Relaxed structures from a DFT study of the reaction O-Zr(NMe2)3* → O-ZrH(NMe2)2* + MeN=CH2 (β-hydride elimination; following O-H* + Zr(NMe2)4 → O-Zr(NMe2)3* + HNMe2; the grafted Zr is bonded to two O of the surface) on hydroxylated monoclinic ZrO2(-111), with 4.5 bridging OH per nm²

They can include metastable forms, forms that only their symmetry keeps from distorting, and reference structures, such as a clean host or a free molecule. Many lattices were held, and may come from another functional. Learned potentials proposed many of the starting structures, and made any amorphous part.

A slab (6 C, 29 H, 3 N, 78 O and 37 Zr atoms), relaxed in r2SCAN+rVV10 with the first 45 atoms held:
153
Lattice="11.9703 0 0 -4.9808 11.1149 0 0 0 27.5" pbc="T T F"
H 0.136 2.003 6.001
H 6.455 5.707 6.001
H 0.808 9.414 6
H 7.439 2.711 6.131
H 1.79 6.416 6.131
H -3.862 10.115 6.135
O -0.314 2.757 6.399
O 6.005 6.461 6.4
O 0.357 10.167 6.4
O 7.946 3.331 6.665
O 2.297 7.037 6.664
O -3.355 10.739 6.665
O 10.665 0.424 7.316
O 5.014 4.129 7.315
O -0.636 7.834 7.316
O 4.149 0.677 7.63
O 8.146 0.699 7.563
Zr 9.684 2.355 7.648
O -1.501 4.382 7.631
O 2.496 4.404 7.561
Zr 4.033 6.059 7.648
O -3.155 8.109 7.562
O 4.819 8.087 7.63
Zr -1.617 9.764 7.647
Zr 3.741 2.632 8.046
Zr -1.91 6.337 8.046
Zr 4.411 10.042 8.046
Zr 6.226 0.108 8.101
Zr 0.575 3.813 8.1
Zr 6.894 7.518 8.101
O 1.751 2.014 8.175
O 8.07 5.719 8.178
O 2.42 9.424 8.178
Zr 0.501 0.4 8.405
Zr 6.821 4.106 8.405
Zr 1.17 7.811 8.405
O 5.89 2.14 8.743
O 0.24 5.845 8.743
O 6.559 9.55 8.743
O -0.659 2.231 9.026
O 5.661 5.936 9.027
O 0.01 9.641 9.027
O 8.57 3.07 9.241
O 2.919 6.775 9.241
O -2.731 10.48 9.241
O 3.785 2.988 9.995
O -1.849 6.721 10
O 4.463 10.418 9.979
O 6.67 0.198 10.309
O 1.034 3.89 10.342
O 7.36 7.594 10.319
O 0.25 0.314 10.544
O 6.564 4.021 10.546
O 0.913 7.725 10.549
Zr 5.554 2.029 10.84
Zr 6.237 9.434 10.842
Zr -0.108 5.751 10.888
O -1.403 4.168 11.032
O 4.922 7.877 11.042
O 4.244 0.46 11.077
Zr -0.282 2.331 11.167
Zr 6.046 6.043 11.163
Zr 2.972 7.253 11.25
Zr 0.399 9.746 11.17
Zr 8.617 3.559 11.256
Zr -2.683 10.939 11.288
O 9.729 1.741 11.386
O 4.076 5.424 11.391
O -1.548 9.14 11.439
Zr 8.426 0.171 11.564
Zr 2.768 3.858 11.596
Zr -2.84 7.556 11.615
O 1.781 1.832 11.928
O 8.115 5.587 11.893
O 2.46 9.288 11.86
O 7.288 1.992 12.108
O 1.654 5.705 12.132
O -4.001 9.389 12.092
O 4.554 2.907 12.441
O 5.226 10.386 12.4
O -1.084 6.602 12.495
O -0.247 2.767 13.202
O 6.065 6.426 13.179
O 0.455 10.198 13.209
O 8.96 3.627 13.382
O 3.325 7.368 13.389
O -2.379 10.998 13.547
O 8.09 0.044 13.671
O 2.416 3.741 13.693
O -3.144 7.477 13.735
Zr 7.816 5.479 14.014
Zr 2.203 9.176 13.998
Zr 1.488 1.75 14.056
Zr 7.791 2.087 14.316
Zr 2.103 5.784 14.317
O 0.927 7.591 14.343
Zr 4.592 3.276 14.373
O 6.593 3.881 14.352
O 6.328 8.826 14.447
Zr -3.667 9.413 14.375
Zr 5.219 10.654 14.356
O 0.256 0.139 14.521
Zr -1.049 6.962 14.558
O 9.819 1.518 14.785
Zr -1.367 3.525 14.785
O 4.165 5.204 14.782
Zr 4.952 7.247 14.767
Zr -0.569 11.052 14.811
O 5.849 1.5 14.86
O 0.188 5.18 14.86
O -2.342 5.407 15.037
O 3.319 1.767 15.076
O -1.477 9.067 15.1
O 3.957 9.196 15.16
O 6.751 6.407 15.74
O 1.191 10.009 15.728
O 0.38 2.614 15.781
O 8.666 3.12 16.048
O 3.069 6.847 16.024
H 7.253 7.154 16.121
H 0.875 3.319 16.214
H 1.744 10.627 16.217
H 8.196 3.877 16.421
H 2.663 7.641 16.39
O -3.772 8.96 16.407
H 1.794 0.521 16.95
N -1.042 7.034 16.976
H 0.696 8.24 17.069
Zr -2.048 8.963 17.234
N -1.158 10.986 17.168
H 0.991 6.52 17.343
H 9.31 5.764 17.447
H 2.908 1.776 17.478
H -1.076 4.973 17.489
C 0.28 7.335 17.534
C 2.675 0.709 17.573
C -1.613 5.912 17.714
H 5.408 1.157 17.786
H 0.729 10.538 18.037
C 4.94 0.198 18.061
H 2.398 0.503 18.618
H 0.236 7.476 18.627
H -1.544 6.08 18.798
H 7.563 8.367 18.939
H 4.593 0.29 19.099
N -2.372 8.793 19.286
C -3.696 8.437 19.769
H -0.443 9.173 20.038
H 8.28 7.466 20.292
C -1.442 8.894 20.387
H -4.081 9.186 20.48
H -1.347 7.942 20.936
H -1.76 9.653 21.121

A slab (6 C, 29 H, 3 N, 78 O and 37 Zr atoms), relaxed in r2SCAN+rVV10 with the first 45 atoms held:
153
Lattice="11.9703 0 0 -4.9808 11.1149 0 0 0 27.5" pbc="T T F"
H 0.136 2.003 6.001
H 6.455 5.707 6.001
H 0.808 9.414 6
H 7.439 2.711 6.131
H 1.79 6.416 6.131
H -3.862 10.115 6.135
O -0.314 2.757 6.399
O 6.005 6.461 6.4
O 0.357 10.167 6.4
O 7.946 3.331 6.665
O 2.297 7.037 6.664
O -3.355 10.739 6.665
O 10.665 0.424 7.316
O 5.014 4.129 7.315
O -0.636 7.834 7.316
O 4.149 0.677 7.63
O 8.146 0.699 7.563
Zr 9.684 2.355 7.648
O -1.501 4.382 7.631
O 2.496 4.404 7.561
Zr 4.033 6.059 7.648
O -3.155 8.109 7.562
O 4.819 8.087 7.63
Zr -1.617 9.764 7.647
Zr 3.741 2.632 8.046
Zr -1.91 6.337 8.046
Zr 4.411 10.042 8.046
Zr 6.226 0.108 8.101
Zr 0.575 3.813 8.1
Zr 6.894 7.518 8.101
O 1.751 2.014 8.175
O 8.07 5.719 8.178
O 2.42 9.424 8.178
Zr 0.501 0.4 8.405
Zr 6.821 4.106 8.405
Zr 1.17 7.811 8.405
O 5.89 2.14 8.743
O 0.24 5.845 8.743
O 6.559 9.55 8.743
O -0.659 2.231 9.026
O 5.661 5.936 9.027
O 0.01 9.641 9.027
O 8.57 3.07 9.241
O 2.919 6.775 9.241
O -2.731 10.48 9.241
O 3.784 2.985 9.994
O -1.85 6.722 10.002
O 4.464 10.421 9.977
O 6.669 0.198 10.308
O 1.034 3.889 10.342
O 7.36 7.592 10.317
O 0.25 0.316 10.543
O 6.565 4.022 10.544
O 0.912 7.724 10.548
Zr 5.553 2.028 10.84
Zr 6.241 9.433 10.841
Zr -0.11 5.752 10.889
O -1.402 4.168 11.03
O 4.922 7.876 11.037
O 4.246 0.458 11.086
Zr -0.28 2.33 11.168
Zr 6.046 6.043 11.158
Zr 2.971 7.254 11.247
Zr 0.399 9.745 11.174
Zr 8.619 3.557 11.253
Zr -2.685 10.934 11.288
O 9.732 1.74 11.389
O 4.076 5.424 11.386
O -1.548 9.137 11.434
Zr 8.426 0.17 11.56
Zr 2.769 3.86 11.594
Zr -2.843 7.563 11.621
O 1.784 1.826 11.933
O 8.119 5.588 11.891
O 2.462 9.288 11.855
O 7.289 1.994 12.104
O 1.653 5.706 12.131
O -3.999 9.391 12.084
O 4.557 2.915 12.436
O 5.221 10.373 12.398
O -1.085 6.604 12.504
O -0.243 2.779 13.202
O 6.071 6.43 13.173
O 0.446 10.168 13.215
O 8.961 3.627 13.381
O 3.326 7.366 13.385
O -2.365 10.984 13.572
O 8.089 0.045 13.664
O 2.417 3.744 13.687
O -3.144 7.486 13.747
Zr 7.823 5.475 14.004
Zr 2.198 9.174 13.996
Zr 1.492 1.75 14.057
Zr 7.791 2.086 14.312
Zr 2.106 5.781 14.316
O 0.933 7.579 14.345
Zr 5.219 10.654 14.35
Zr 4.593 3.277 14.368
O 6.597 3.885 14.363
Zr -3.661 9.423 14.415
O 0.247 0.149 14.476
O 6.332 8.824 14.471
Zr -1.043 6.956 14.559
O 5.844 1.498 14.832
O 9.818 1.517 14.781
Zr -1.364 3.523 14.784
O 4.171 5.206 14.773
Zr 4.947 7.25 14.752
Zr -0.568 11.055 14.827
O 0.189 5.177 14.867
O -2.342 5.406 15.041
O 3.319 1.779 15.079
O -1.466 9.023 15.162
O 3.956 9.196 15.154
O 6.763 6.41 15.733
O 1.198 10.004 15.72
O 0.376 2.601 15.781
O 3.088 6.846 16.025
H 7.26 7.186 16.048
O 8.664 3.112 16.051
H 0.877 3.282 16.245
H 1.75 10.588 16.249
H 8.188 3.87 16.411
H 2.679 7.638 16.391
O -3.764 9.137 16.432
H 1.804 0.518 16.902
N -1.027 6.998 17.059
H 0.706 8.216 17.132
N -1.141 10.993 17.105
H 1.024 6.48 17.246
Zr -2.008 8.929 17.266
H -0.951 4.907 17.393
H 9.399 5.62 17.472
C 2.672 0.658 17.551
H 2.896 1.732 17.571
C 0.33 7.273 17.554
H 5.392 1.223 17.669
C -1.523 5.796 17.713
C 4.955 0.26 17.984
H 0.755 10.614 17.991
H 7.085 6.689 18.067
H 6.647 8.389 18.117
H 2.387 0.358 18.575
H 0.359 7.343 18.65
C 7.093 7.581 18.7
H -1.415 5.864 18.806
H 4.606 0.355 19.018
N -3.502 7.942 19.015
H -1.336 9.335 19.03
H 6.505 7.385 19.603
C -3.121 7.786 20.216
H -2.106 8.07 20.478
H 8.172 7.39 20.981

A slab (4 C, 24 H, 2 N, 78 O and 37 Zr atoms), relaxed in r2SCAN+rVV10 with the first 45 atoms held:
145
Lattice="11.9703 0 0 -4.9808 11.1149 0 0 0 27.5" pbc="T T F"
H 0.136 2.003 6.001
H 6.455 5.707 6.001
H 0.808 9.414 6
H 7.439 2.711 6.131
H 1.79 6.416 6.131
H -3.862 10.115 6.135
O -0.314 2.757 6.399
O 6.005 6.461 6.4
O 0.357 10.167 6.4
O 7.946 3.331 6.665
O 2.297 7.037 6.664
O -3.355 10.739 6.665
O 10.665 0.424 7.316
O 5.014 4.129 7.315
O -0.636 7.834 7.316
O 4.149 0.677 7.63
O 8.146 0.699 7.563
Zr 9.684 2.355 7.648
O -1.501 4.382 7.631
O 2.496 4.404 7.561
Zr 4.033 6.059 7.648
O -3.155 8.109 7.562
O 4.819 8.087 7.63
Zr -1.617 9.764 7.647
Zr 3.741 2.632 8.046
Zr -1.91 6.337 8.046
Zr 4.411 10.042 8.046
Zr 6.226 0.108 8.101
Zr 0.575 3.813 8.1
Zr 6.894 7.518 8.101
O 1.751 2.014 8.175
O 8.07 5.719 8.178
O 2.42 9.424 8.178
Zr 0.501 0.4 8.405
Zr 6.821 4.106 8.405
Zr 1.17 7.811 8.405
O 5.89 2.14 8.743
O 0.24 5.845 8.743
O 6.559 9.55 8.743
O -0.659 2.231 9.026
O 5.661 5.936 9.027
O 0.01 9.641 9.027
O 8.57 3.07 9.241
O 2.919 6.775 9.241
O -2.731 10.48 9.241
O 3.787 2.992 9.996
O -1.849 6.724 9.999
O 4.464 10.42 9.979
O 6.671 0.197 10.307
O 1.034 3.893 10.34
O 7.36 7.596 10.318
O 0.25 0.316 10.544
O 6.564 4.022 10.546
O 0.913 7.723 10.546
Zr 5.553 2.03 10.842
Zr 6.237 9.435 10.84
Zr -0.107 5.749 10.885
O -1.403 4.168 11.028
O 4.922 7.876 11.036
O 4.245 0.461 11.071
Zr -0.281 2.333 11.17
Zr 6.047 6.044 11.164
Zr 0.402 9.741 11.157
Zr 8.618 3.558 11.256
Zr 2.973 7.253 11.252
Zr -2.684 10.946 11.284
O 9.732 1.738 11.393
O 4.079 5.424 11.397
O -1.548 9.142 11.44
Zr 8.424 0.169 11.565
Zr 2.768 3.858 11.598
Zr -2.841 7.559 11.616
O 1.779 1.84 11.926
O 8.113 5.588 11.893
O 2.464 9.284 11.861
O 7.289 1.993 12.105
O 1.654 5.705 12.132
O -4.001 9.391 12.091
O 4.55 2.9 12.449
O 5.219 10.37 12.402
O -1.089 6.599 12.493
O -0.241 2.784 13.204
O 6.069 6.44 13.182
O 0.471 10.2 13.186
O 8.96 3.632 13.381
O 3.328 7.371 13.391
O -2.377 11.018 13.53
O 8.088 0.044 13.671
O 2.421 3.744 13.696
O -3.151 7.48 13.739
Zr 7.817 5.482 14.016
Zr 2.205 9.176 14.009
Zr 1.493 1.759 14.067
Zr 7.794 2.094 14.313
Zr 2.105 5.786 14.321
O 0.93 7.589 14.334
Zr 4.586 3.28 14.383
O 6.591 3.887 14.355
Zr -3.67 9.428 14.364
Zr 5.216 10.659 14.355
O 0.249 0.146 14.468
Zr -1.045 6.954 14.549
O 6.337 8.832 14.483
Zr -0.557 11.074 14.738
O 5.846 1.504 14.825
O 9.819 1.521 14.772
Zr -1.361 3.529 14.785
O 4.171 5.212 14.775
Zr 4.951 7.249 14.77
O 0.186 5.185 14.861
O -2.341 5.406 15.042
O -1.448 9.071 15.02
O 3.311 1.773 15.11
O 3.955 9.196 15.161
O 6.75 6.404 15.748
O 1.151 10.003 15.738
O 0.367 2.599 15.78
O 8.674 3.119 16.047
O 3.066 6.842 16.025
H 7.247 7.141 16.145
H 0.874 3.225 16.308
H 1.661 10.587 16.308
H 8.211 3.874 16.432
H 2.656 7.624 16.412
O -3.709 9.067 16.427
H -1.167 10.891 16.694
N -1.071 7.107 16.982
H 0.776 8.117 17.131
Zr -1.933 9.113 17.107
H 9.12 6.046 17.409
H 0.89 6.364 17.36
H -1.374 5.101 17.622
C 0.267 7.247 17.565
C -1.813 6.105 17.746
H 0.217 7.379 18.657
H -1.798 6.339 18.821
N -1.771 9.525 19.132
H 0.281 9.964 19.181
H -3.839 9.238 19.414
C -0.591 9.961 19.844
C -2.951 9.552 19.976
H -0.71 10.984 20.237
H -3.147 10.56 20.374
H -0.359 9.306 20.7
H -2.848 8.873 20.837

A slab (4 C, 24 H, 2 N, 78 O and 37 Zr atoms), relaxed in r2SCAN+rVV10 with the first 45 atoms held:
145
Lattice="11.9703 0 0 -4.9808 11.1149 0 0 0 27.5" pbc="T T F"
H 0.136 2.003 6.001
H 6.455 5.707 6.001
H 0.808 9.414 6
H 7.439 2.711 6.131
H 1.79 6.416 6.131
H -3.862 10.115 6.135
O -0.314 2.757 6.399
O 6.005 6.461 6.4
O 0.357 10.167 6.4
O 7.946 3.331 6.665
O 2.297 7.037 6.664
O -3.355 10.739 6.665
O 10.665 0.424 7.316
O 5.014 4.129 7.315
O -0.636 7.834 7.316
O 4.149 0.677 7.63
O 8.146 0.699 7.563
Zr 9.684 2.355 7.648
O -1.501 4.382 7.631
O 2.496 4.404 7.561
Zr 4.033 6.059 7.648
O -3.155 8.109 7.562
O 4.819 8.087 7.63
Zr -1.617 9.764 7.647
Zr 3.741 2.632 8.046
Zr -1.91 6.337 8.046
Zr 4.411 10.042 8.046
Zr 6.226 0.108 8.101
Zr 0.575 3.813 8.1
Zr 6.894 7.518 8.101
O 1.751 2.014 8.175
O 8.07 5.719 8.178
O 2.42 9.424 8.178
Zr 0.501 0.4 8.405
Zr 6.821 4.106 8.405
Zr 1.17 7.811 8.405
O 5.89 2.14 8.743
O 0.24 5.845 8.743
O 6.559 9.55 8.743
O -0.659 2.231 9.026
O 5.661 5.936 9.027
O 0.01 9.641 9.027
O 8.57 3.07 9.241
O 2.919 6.775 9.241
O -2.731 10.48 9.241
O 3.787 2.992 9.996
O -1.849 6.724 9.999
O 4.464 10.421 9.978
O 6.671 0.197 10.307
O 1.034 3.892 10.34
O 7.36 7.596 10.318
O 0.25 0.316 10.544
O 6.564 4.022 10.546
O 0.913 7.722 10.547
Zr 5.553 2.03 10.843
Zr 6.237 9.434 10.84
Zr -0.108 5.749 10.886
O -1.404 4.168 11.027
O 4.922 7.876 11.036
O 4.244 0.461 11.071
Zr -0.281 2.333 11.17
Zr 6.046 6.045 11.164
Zr 0.402 9.74 11.157
Zr 8.617 3.559 11.256
Zr 2.972 7.252 11.252
Zr -2.685 10.946 11.285
O 9.732 1.738 11.394
O 4.079 5.424 11.396
O -1.548 9.142 11.442
Zr 8.424 0.169 11.564
Zr 2.768 3.858 11.598
Zr -2.841 7.559 11.617
O 1.779 1.84 11.926
O 8.113 5.589 11.894
O 2.464 9.284 11.86
O 7.289 1.993 12.105
O 1.654 5.704 12.132
O -4.001 9.391 12.091
O 4.55 2.9 12.449
O 5.218 10.368 12.402
O -1.09 6.598 12.494
O -0.24 2.787 13.204
O 6.07 6.441 13.183
O 0.471 10.201 13.185
O 8.96 3.633 13.382
O 3.327 7.371 13.392
O -2.375 11.019 13.53
O 8.089 0.045 13.671
O 2.422 3.744 13.697
O -3.152 7.481 13.742
Zr 7.818 5.482 14.016
Zr 2.206 9.177 14.008
Zr 1.493 1.76 14.066
Zr 7.795 2.095 14.314
Zr 2.103 5.786 14.322
O 0.929 7.59 14.333
Zr 4.586 3.281 14.384
O 6.591 3.888 14.357
Zr -3.671 9.431 14.366
Zr 5.215 10.66 14.355
O 0.247 0.148 14.456
Zr -1.045 6.956 14.55
O 6.337 8.832 14.488
Zr -0.557 11.075 14.738
O 5.846 1.505 14.823
O 9.82 1.522 14.771
Zr -1.36 3.53 14.787
O 4.17 5.213 14.778
Zr 4.95 7.25 14.771
O 0.187 5.186 14.865
O -2.341 5.407 15.042
O -1.449 9.071 15.021
O 3.312 1.772 15.112
O 3.955 9.196 15.161
O 6.75 6.403 15.75
O 1.154 10.005 15.735
O 0.366 2.597 15.779
O 8.673 3.12 16.047
O 3.064 6.842 16.026
H 7.246 7.141 16.145
H 0.875 3.213 16.318
H 1.663 10.587 16.308
H 8.209 3.875 16.43
H 2.652 7.625 16.41
O -3.709 9.101 16.43
H -1.157 10.892 16.699
N -1.072 7.11 16.98
H 0.759 8.157 17.116
Zr -1.93 9.119 17.109
H 9.147 6.006 17.411
H 0.904 6.409 17.36
H -1.323 5.096 17.616
C 0.265 7.281 17.559
C -1.786 6.089 17.744
H 0.215 7.419 18.65
H -1.772 6.32 18.82
N -1.769 9.525 19.134
H -3.85 9.222 19.288
H 0.274 9.967 19.313
C -2.998 9.525 19.909
C -0.639 9.964 19.919
H -3.227 10.523 20.316
H -0.785 10.985 20.307
H -2.942 8.826 20.759
H -0.464 9.308 20.787

A slab (4 C, 24 H, 2 N, 78 O and 37 Zr atoms), relaxed in r2SCAN+rVV10 with the first 45 atoms held:
145
Lattice="11.9703 0 0 -4.9808 11.1149 0 0 0 27.5" pbc="T T F"
H 0.136 2.003 6.001
H 6.455 5.707 6.001
H 0.808 9.414 6
H 7.439 2.711 6.131
H 1.79 6.416 6.131
H -3.862 10.115 6.135
O -0.314 2.757 6.399
O 6.005 6.461 6.4
O 0.357 10.167 6.4
O 7.946 3.331 6.665
O 2.297 7.037 6.664
O -3.355 10.739 6.665
O 10.665 0.424 7.316
O 5.014 4.129 7.315
O -0.636 7.834 7.316
O 4.149 0.677 7.63
O 8.146 0.699 7.563
Zr 9.684 2.355 7.648
O -1.501 4.382 7.631
O 2.496 4.404 7.561
Zr 4.033 6.059 7.648
O -3.155 8.109 7.562
O 4.819 8.087 7.63
Zr -1.617 9.764 7.647
Zr 3.741 2.632 8.046
Zr -1.91 6.337 8.046
Zr 4.411 10.042 8.046
Zr 6.226 0.108 8.101
Zr 0.575 3.813 8.1
Zr 6.894 7.518 8.101
O 1.751 2.014 8.175
O 8.07 5.719 8.178
O 2.42 9.424 8.178
Zr 0.501 0.4 8.405
Zr 6.821 4.106 8.405
Zr 1.17 7.811 8.405
O 5.89 2.14 8.743
O 0.24 5.845 8.743
O 6.559 9.55 8.743
O -0.659 2.231 9.026
O 5.661 5.936 9.027
O 0.01 9.641 9.027
O 8.57 3.07 9.241
O 2.919 6.775 9.241
O -2.731 10.48 9.241
O 3.786 2.99 9.996
O -1.848 6.722 9.999
O 4.463 10.42 9.978
O 6.67 0.197 10.307
O 1.034 3.891 10.341
O 7.359 7.594 10.317
O 0.25 0.317 10.544
O 6.564 4.022 10.546
O 0.913 7.722 10.547
Zr 5.553 2.03 10.843
Zr 6.236 9.435 10.84
Zr -0.105 5.748 10.885
O -1.402 4.168 11.03
O 4.922 7.876 11.038
O 4.245 0.46 11.075
Zr -0.281 2.332 11.172
Zr 6.046 6.044 11.164
Zr 0.401 9.741 11.16
Zr 8.618 3.559 11.256
Zr 2.973 7.252 11.252
Zr -2.685 10.945 11.286
O 9.731 1.74 11.392
O 4.078 5.423 11.394
O -1.548 9.141 11.44
Zr 8.424 0.17 11.564
Zr 2.768 3.857 11.599
Zr -2.842 7.559 11.614
O 1.779 1.838 11.929
O 8.113 5.589 11.894
O 2.463 9.284 11.859
O 7.289 1.994 12.105
O 1.654 5.703 12.133
O -4 9.391 12.084
O 4.551 2.902 12.45
O 5.219 10.374 12.399
O -1.086 6.599 12.495
O -0.242 2.783 13.206
O 6.068 6.434 13.182
O 0.466 10.193 13.191
O 8.958 3.634 13.383
O 3.326 7.369 13.391
O -2.375 11.014 13.536
O 8.088 0.044 13.668
O 2.42 3.741 13.698
O -3.148 7.48 13.736
Zr 7.816 5.482 14.016
Zr 2.205 9.176 14.008
Zr 1.493 1.756 14.069
Zr 7.794 2.094 14.313
Zr 2.104 5.784 14.323
O 0.929 7.587 14.338
Zr 4.585 3.279 14.385
O 6.591 3.888 14.363
Zr -3.678 9.426 14.368
Zr 5.213 10.659 14.353
O 0.246 0.144 14.465
Zr -1.045 6.949 14.543
O 6.33 8.829 14.463
Zr -0.556 11.072 14.748
O 5.844 1.504 14.821
O 9.817 1.521 14.771
Zr -1.362 3.528 14.789
O 4.169 5.211 14.778
Zr 4.95 7.249 14.77
O 0.183 5.186 14.863
O -2.342 5.407 15.046
O -1.449 9.07 15.04
O 3.311 1.77 15.117
O 3.955 9.196 15.161
O 6.752 6.413 15.747
O 1.163 10.008 15.73
O 0.364 2.595 15.78
O 8.674 3.117 16.049
O 3.066 6.843 16.026
H 7.251 7.156 16.132
H 0.871 3.198 16.333
H 1.673 10.572 16.32
H 8.208 3.871 16.429
H 2.655 7.626 16.409
O -3.726 9.043 16.406
H -1.149 10.866 16.714
N -1.066 7.088 17.011
H 0.737 8.189 17.112
Zr -1.939 9.082 17.104
H 0.937 6.447 17.341
H 9.215 5.896 17.446
H -1.211 5.043 17.566
C 0.278 7.298 17.562
C -1.713 6.008 17.75
H 0.252 7.432 18.654
H -1.672 6.186 18.835
H -3.455 8.262 18.975
N -1.846 9.636 19.089
H -0.398 11.082 19.49
C -2.943 8.914 19.708
C -1.203 10.547 19.999
H -3.718 9.585 20.11
H 3.07 0.18 20.394
H -2.605 8.253 20.521
H -0.773 10.024 20.869

A slab (4 C, 24 H, 2 N, 78 O and 37 Zr atoms), relaxed in r2SCAN+rVV10 with the first 45 atoms held:
145
Lattice="11.9703 0 0 -4.9808 11.1149 0 0 0 27.5" pbc="T T F"
H 0.136 2.003 6.001
H 6.455 5.707 6.001
H 0.808 9.414 6
H 7.439 2.71 6.131
H 1.79 6.416 6.131
H -3.862 10.115 6.135
O -0.314 2.757 6.399
O 6.005 6.461 6.4
O 0.357 10.167 6.4
O 7.946 3.331 6.665
O 2.297 7.037 6.664
O -3.355 10.739 6.665
O 10.665 0.424 7.316
O 5.014 4.129 7.315
O -0.636 7.834 7.316
O 4.15 0.677 7.63
O 8.146 0.699 7.563
Zr 9.684 2.355 7.648
O -1.501 4.382 7.631
O 2.496 4.404 7.561
Zr 4.033 6.059 7.648
O -3.154 8.109 7.562
O 4.819 8.087 7.63
Zr -1.617 9.764 7.648
Zr 3.741 2.632 8.046
Zr -1.91 6.337 8.046
Zr 4.411 10.042 8.046
Zr 6.226 0.108 8.101
Zr 0.575 3.813 8.1
Zr 6.894 7.518 8.101
O 1.75 2.014 8.175
O 8.07 5.719 8.178
O 2.42 9.424 8.178
Zr 0.501 0.4 8.405
Zr 6.821 4.106 8.405
Zr 1.17 7.811 8.405
O 5.89 2.14 8.743
O 0.24 5.845 8.743
O 6.559 9.55 8.743
O -0.659 2.231 9.026
O 5.661 5.936 9.027
O 0.01 9.641 9.027
O 8.57 3.07 9.241
O 2.919 6.775 9.241
O -2.731 10.48 9.24
O 3.787 2.992 9.996
O -1.849 6.724 9.999
O 4.464 10.421 9.979
O 6.671 0.197 10.307
O 1.034 3.892 10.34
O 7.36 7.596 10.319
O 0.249 0.315 10.545
O 6.564 4.022 10.547
O 0.913 7.722 10.547
Zr 5.553 2.03 10.843
Zr 6.237 9.435 10.841
Zr -0.108 5.749 10.886
O -1.404 4.168 11.028
O 4.922 7.876 11.037
O 4.244 0.461 11.073
Zr -0.281 2.333 11.17
Zr 6.046 6.044 11.165
Zr 0.402 9.74 11.158
Zr 8.617 3.559 11.257
Zr 2.972 7.253 11.252
Zr -2.684 10.945 11.286
O 9.732 1.738 11.394
O 4.079 5.423 11.396
O -1.548 9.142 11.442
Zr 8.425 0.168 11.565
Zr 2.768 3.857 11.598
Zr -2.841 7.558 11.618
O 1.78 1.839 11.926
O 8.112 5.589 11.895
O 2.463 9.284 11.86
O 7.289 1.992 12.106
O 1.654 5.704 12.132
O -4.001 9.391 12.093
O 4.549 2.899 12.45
O 5.219 10.369 12.403
O -1.09 6.599 12.494
O -0.24 2.785 13.204
O 6.069 6.441 13.183
O 0.47 10.199 13.187
O 8.959 3.631 13.382
O 3.326 7.371 13.392
O -2.376 11.019 13.531
O 8.089 0.044 13.672
O 2.421 3.743 13.697
O -3.152 7.481 13.742
Zr 7.817 5.481 14.018
Zr 2.204 9.177 14.01
Zr 1.493 1.759 14.067
Zr 7.795 2.093 14.315
Zr 2.102 5.785 14.322
O 0.927 7.59 14.334
Zr 4.585 3.28 14.385
O 6.591 3.887 14.359
Zr -3.671 9.43 14.368
Zr 5.216 10.658 14.356
O 0.248 0.146 14.466
O 6.337 8.831 14.488
Zr -1.048 6.957 14.551
Zr -0.558 11.073 14.741
O 5.846 1.504 14.826
O 9.82 1.52 14.773
Zr -1.361 3.529 14.786
O 4.168 5.212 14.78
Zr 4.948 7.248 14.771
O 0.186 5.185 14.865
O -2.342 5.406 15.042
O -1.449 9.072 15.024
O 3.311 1.771 15.113
O 3.954 9.195 15.163
O 6.749 6.402 15.75
O 1.153 10.004 15.738
O 0.368 2.598 15.78
O 8.674 3.118 16.047
O 3.061 6.841 16.026
H 7.245 7.139 16.146
H 0.879 3.226 16.302
H 1.664 10.587 16.308
H 8.209 3.873 16.431
H 2.649 7.625 16.409
O -3.711 9.085 16.432
H -1.155 10.889 16.707
N -1.077 7.107 16.98
H 0.755 8.149 17.123
Zr -1.935 9.116 17.115
H 0.897 6.399 17.349
H 9.136 6.012 17.408
H -1.339 5.093 17.612
C 0.26 7.27 17.558
C -1.797 6.088 17.741
H 0.212 7.398 18.651
H -1.782 6.318 18.817
N -1.807 9.508 19.147
H -3.891 9.264 19.335
H 0.248 9.908 19.295
C -3.021 9.538 19.943
C -0.654 9.919 19.915
H -0.772 10.94 20.311
H -3.21 10.539 20.362
H -2.969 8.834 20.789
H -0.477 9.255 20.777
